[r²SCAN] Pd4LaSr3As4 (C2/m): bulk modulus K = 78 GPa
[GGA-PBEsol] ZnHg2STe2 (I-4m2): bulk modulus K = 50 GPa
[GGA-PBEsol] Rh5V3 (Amm2): bulk modulus K = 269 GPa
[GGA-PBEsol] Zn2HfSc (P4/mmm): bulk modulus K = 103 GPa
[PET-OMat-S (machine-learned potential)] Ga2Ni8Sb (C2/m): bulk modulus K = 165 GPa
[SevenNet-0 (machine-learned potential)] Sn6Cu4AuCo (C2/m): bulk modulus K = 84 GPa
[GGA-PBEsol] ZnCs4As2 (R-3m): bulk modulus K = 13 GPa
[PET-OMat-S (machine-learned potential)] AlGa6BN4As4 (P1): bulk modulus K = 92 GPa
[PET-MAD-S 1.6 (machine-learned potential)] V2Ti4C3N3 (P3m1): bulk modulus K = 248 GPa
[r²SCAN] InAgMgCaSe4 (I-4): bulk modulus K = 45 GPa
[GGA-PBEsol] Ag2CaS2 (P-3m1): bulk modulus K = 71 GPa
[HSE] Ga2MgSe4 (P-42m): bulk modulus K = 40 GPa